Simulation summary

Q: What does r2SCAN+rVV10 give for tetragonal AuCsO (I4/mmm, tetragonal)?
A: The bulk modulus is 30 GPa.

Q: What does r2SCAN+rVV10 give for monoclinic La₈As₃Se₄ (C2/m, monoclinic)?
A: The states at the Fermi level is 0.45 per eV per atom.

Q: What does DFT (r2SCAN) give for orthorhombic PdY₂ (Pnma, orthorhombic)?
A: The width of hyperbolic range is 0.00 eV and the mean interband ε2 from 800 to 2500 nm is 27.

Q: What does DFT (r2SCAN) give for rhombohedral Zr₄YbS₈ (R-3m, rhombohedral)?
A: The unscreened plasma energy of free electrons is 2.95 eV, the least unscreened plasma energy over polarisations is 2.13 eV, the lowest plasmon is 1.48 eV, the width of clear window above plasmon is 0.00 eV, the sunlight absorbed by an opaque piece is 69 % and the daylight through a 10 nm film is 77 %.

Q: What does DFT (r2SCAN) give for monoclinic KCuS₂O₈ (C2/m, monoclinic)?
A: The electron mass (along b) is 1.3 m_e.

Task: estimate the DFT (r2SCAN) result for triclinic Hf₂ON₂ (P1, triclinic).
Answer: elastic constant (C45) 6.8 GPa, elastic constant (C46) 0.0 GPa and elastic constant (C56) 0.0 GPa

Task: estimate the DFT (r2SCAN) result for monoclinic W₄Gd₂O₁₅ (P2₁/c, monoclinic).
Answer: magnetic moment 0.00 μB/atom

Q: What does DFT (r2SCAN) give for La5Al5Sn (P-6m2)?
A: The absorption of a small sphere in water (400 to 700 nm) is 13 μm²/μm³ and the absorption of a small sphere in water (700 to 1350 nm) is 4.3 μm²/μm³.

Task: estimate the DFT (r2SCAN) result for tetragonal RhNiCaP₂ (I4/mmm, tetragonal).
Answer: interband ε2 (3 eV) 10 and interband ε2 (5 eV) 7.1

Task: estimate the DFT (r2SCAN) result for orthorhombic MoZr (Imma, orthorhombic).
Answer: states at the Fermi level per eV per atom of its element (Zr 4d) 0.77 and states at the Fermi level per eV per atom of its element (Mo 4d) 0.81

Task: estimate the r2SCAN+rVV10 result for CuGaTiTe3 (P21/m).
Answer: colour CIELAB (L*) 75, colour CIELAB (a*) 1, colour CIELAB (b*) 5 and colour CIELAB (C*) 5

Task: estimate the DFT (r2SCAN) result for trigonal dihafnium sulfide (P-3m1, trigonal).
Answer: mean interband ε2 from 800 to 2500 nm 22